Calculated properties

Within r2SCAN+rVV10//rev-vdW-DF2, the reaction CoCp(CO)2(g) + 2/3 Si3H8(g) → CoSi2(s) + CpH(g) + 2 CO(g) + 13/6 H2(g) (remark: this method missed its lab check, putting depositions too far uphill) is found to have an electronic reaction energy of -0.07 eV, a reaction free energy with each gas at 1 bar (200 °C) of -2.17 eV, a reaction free energy with each gas at 1 bar (300 °C) of -2.57 eV and a reaction free energy with each gas at 1 bar (400 °C) of -2.97 eV.

Within DFT-r2SCAN, Pt on Si's site with added H near the interface of Si3N4 on Si(001) (3.9 Å into the Si from interface 1) (remark: one site in one model; not checked against measurements) is found to have a binding energy (positive if bound) relative to interstitial H 8.5 Å into the Si (Fermi level at the VBM of Si) of 0.78 eV, a binding energy (positive if bound) relative to interstitial H 8.5 Å into the Si (Fermi level at mid-gap of Si) of 1.09 eV and a binding energy (positive if bound) relative to interstitial H 8.5 Å into the Si (Fermi level at the CBM of Si) of 1.50 eV.

Within r2SCAN on r2SCAN+rVV10 geometries, a C atom (in a molecule with no bond to the surface; bonded to 3 H and C) of intact adsorbed Si(nPr)(OMe)3 on (101) face of alpha-cristobalite SiO<sub>2</sub> carrying 4.9 hydroxyls per square nanometre as single silanols (areal coverage of 0.61 per square nanometer) is found to have a Bader charge of C (ground state) of 0.01 e, a Bader charge of C (with the core hole, counting its charge) of -1.10 e and an adsorbate's gain of Bader electrons with the core hole (which overstates the charge transfer) of 0.04.

Within r2SCAN+rVV10//rev-vdW-DF2, the reaction Al(N(CH3)2)Cl* → AlCl* + N(CH3)2* on Al/Cu-terminated θ-CuAl2(101) (remark: the same calculation in rev-vdW-DF2 missed its lab check) is found to have an activation barrier from the adsorbed reactant of 0.90 eV.

A cobalt substitutional in carbon in Fd-3m, #227 (charge 0, spin 1/2, about C2v symmetry, nucleus: Co with 4 C at 1.73 to 1.75 Å, part of the defect and with the most spin) was studied in r2SCAN on HSE06 geometries (remark: transition-metal guests' couplings missed their lab check; the orbital term is left out, and may be large; in a test radical the isotropic part was over 25% off the all-electron value), where its isotropic ⁵⁹Co hyperfine coupling a equals -23.3 MHz and its axial ⁵⁹Co hyperfine coupling b (A∥ = a + 2b) equals -122 MHz.

Within DFT-HSE06, a rhenium atom occupying an aluminum lattice site in aluminum antimonide in F-43m, #216 is found to have a highest stable charge of 1 e and a lowest stable charge of -1 e.

Within PBEsol on HSE06 geometries, an oxygen vacancy defect complexed with an aluminum atom occupying a lanthanum lattice site in A-lanthanum oxide (charge -1, spin 1/2, on the O site with 4 La at a mean 2.39 Å, about Cs symmetry, nucleus: O with 4 La at 2.33 to 2.43 Å, 2.43 Å from the atom with the most spin, mean of 2 alike) is found to have an isotropic ¹⁷O hyperfine coupling a of -0.26 MHz, an axial ¹⁷O hyperfine coupling b (A∥ = a + 2b) of -3.04 MHz, a quadrupole coupling eQVzz/h of ¹⁷O of 0.90 MHz and a net spin on the atom (in its Voronoi cell) of 0.068 electrons.

Within DFT-HSE06, a chromium atom occupying a gallium lattice site in cubic gallium phosphide (charge -2, spin 5/2, about Td symmetry, nucleus: P with 4 Ga at 2.35 to 2.37 Å, 5.97 Å from the atom with the most spin, mean of 12 alike) (remark: the isotropic part lacks core polarization) is found to have an isotropic ³¹P hyperfine coupling a of 10.2 MHz and an axial ³¹P hyperfine coupling b (A∥ = a + 2b) of 0.67 MHz.

A barium atom occupying an aluminum lattice site in CuAu-ordered GaAlAs<sub>2</sub> in P-4m2, #115 (ordered structure, atoms exchanged with the bulk elements) was studied in DFT-HSE06 (remark: not checked against measurements), where its formation energy with Fermi level in mid gap equals 2.06 eV, its most stable charge with Fermi level in mid gap equals -1 e, its formation energy with Fermi level at valence band top (charge +1) equals 1.96 eV, its formation energy with Fermi level at valence band top (charge 0) equals 2.23 eV and its formation energy with Fermi level at valence band top (charge -1) equals 2.98 eV.

Within binary-encounter-Bethe (BEB) theory on G0W0 levels//ωB97X-D3(BJ), gaseous Ru(acac)2(CO) (name: bis(acetylacetonato)(carbonyl)ruthenium) (remark: not checked against measurements) is found to have a peak total electron-impact ionization cross section of 42.1 Å² and an electron energy at the peak of the ionization cross section of 80 eV.

Within G0W0@ωB97X-D3(BJ)//ωB97X-D3(BJ), gaseous Mo(CO)3(PH3) (name: tricarbonyl(phosphine)molybdenum) (remark: not checked against measurements) is found to have a binding energy of occupied level 1 (counted from the highest, with levels of like energy grouped) of 7.6 eV, a binding energy of occupied level 2 (counted from the highest, with levels of like energy grouped) of 7.7 eV, a binding energy of occupied level 3 (counted from the highest, with levels of like energy grouped) of 11.5 eV, a binding energy of occupied level 4 (counted from the highest, with levels of like energy grouped) of 13.8 eV, a binding energy of occupied level 5 (counted from the highest, with levels of like energy grouped) of 14.3 eV and a binding energy of occupied level 6 (counted from the highest, with levels of like energy grouped) of 14.3 eV.

Within DD-PBE0 on HSE06 geometries, Be on Ga's site next to Mn on Ga's site in wurtzite GaN in P63mc (charge -1, spin 2, about Cs symmetry, nucleus: Ga with 4 N at 1.93 to 1.97 Å, 3.13 Å from the atom with the most spin, mean of 2 alike) is found to have a quadrupole coupling eQVzz/h of ⁶⁹Ga of -9.70 MHz and a net spin on the atom (in its Voronoi cell) of 0.013 electrons.

the tetragonal (P42/nmc) phase of ZrO<sub>2</sub> doped with Ga on 6.25% of cation sites, with 1.56% of the O sites vacant for charge compensation (film constrained in plane to the (001) net of the polar phase, biaxially strained by +1%, own lowest-energy orientation, alloy modeled by one Zr<sub>30</sub>Ga<sub>2</sub>O<sub>63</sub> SQS) was studied in DFT (LDA) (remark: the same calculation in r2SCAN+rVV10 missed its lab check), where its energy relative to the polar Pca21 film equals -1.8 meV per formula unit.

Within r2SCAN+rVV10, vanadium on Mo's site beside O on Se's site in free-standing monolayer 2H-MoSe2 is found to have a most stable charge with Fermi level in mid gap of -1 e.

An O atom (bonded to 1 In and 2 Ga at 1.84 to 2.16 Å) (the lower in coupling of 2 such) in amorphous indium-gallium oxide (1:2 In:Ga) (quenched sample no. 5, free of defects) was studied in HSE06 on r2SCAN geometries (remark: such values missed their lab check; a learned potential made the glass), where its quadrupole coupling C_Q of ¹⁷O equals 4.03 MHz.

Within DFT-r2SCAN, an O atom (bonded to 1 In and 2 Ga; 3.75 Å from the defect) at an O vacancy (charge 0; the missing O was bonded to 1 In and 2 Ga; nearest metals Ga at 1.3 Å, Ga at 1.8 Å, In at 2.4 Å, Ga at 3.3 Å and Ga at 3.6 Å) in amorphous indium-gallium oxide (1:5 In:Ga) (remark: such values missed their lab check; a learned potential made the glass) is found to have a quadrupole coupling C_Q of ¹⁷O of 4.45 MHz and a field-gradient asymmetry η of 0.79.